{"formula": "free-standing monolayer h-BN with a four-atom hole (one N and its three neighbours) whose 6 rim atoms each carry one H, plus one adsorbed Ni atom", "xc": "rev-vdW-DF2 on r²SCAN+rVV10 geometries", "remark": "the same calculation in r2SCAN+rVV10 missed its lab check", "transition-state energy relative to the isolated atom, for passage through the sheet [eV]": -0.40, "E_TS for penetration vs. adatom on the pristine sheet [eV]": 0.71}